## VRuO4 in Cmmm
DFT (PBE) results
volume per atom: 10 Å³/atom

## TaNbO5 in P2_1/m
DFT (PBEsol) results
volume per atom: 14 Å³/atom

## Ga3PAs2 in Cm, -2% uniaxial strain along [010]
MACE-MPA-0 (machine-learned potential) results
volume per atom: 22 Å³/atom

## RuCoNiSi6 in P3m1, -1.5% uniaxial strain along [0001]
PET-OMat-S (machine-learned potential) results
volume per atom: 14 Å³/atom

## H2HfMoO6 in R-3
PET-MAD-S 1.6 (machine-learned potential) results
volume per atom: 9 Å³/atom

## MgGe2PbO5 in P3m1
r2SCAN+rVV10 results
remark: doubtful: it relaxed to a cell whose proportions differ from the given one's by over 8%
volume per atom: 15 Å³/atom

## RuCoPtSi6 in Imm2, +0.75% biaxial strain in the (100) plane
LAK results
volume per atom: 14 Å³/atom

## MgSiN2 in P-6m2
r2SCAN+rVV10 results
volume per atom: 13 Å³/atom